First-principles data

- Cu2O containing 10^15 Mg atoms/cm³, grown at 1100 °C and anion richness 0 (0 = anion-poor, 1 = anion-rich): our DFT code (r2SCAN) acceptor ionization energy 0.145 eV, log10 of the compensating charge density in cm⁻³ 17.31
- GaN (cubic, dopant Mg, dopant density 10^16/cm³, growth temp. 950 °C, anion share 0.7): VASP (PBEsol with hybrid band edges) acceptor ionization energy 0.127 eV
- ZnO doped to 10^18.6 cm⁻³ with sodium, grown at 800 °C in 10^−1 bar of hydrogen with the anion chemical potential a fraction 1 of the way from the anion-poor to the anion-rich limit, and subsequently annealed at 750 °C: VASP (PBEsol with hybrid band edges) (remark: hydrogen from H2 or its compound with the anion, whichever gives it the lower chemical potential) acceptor ionization energy 0.579 eV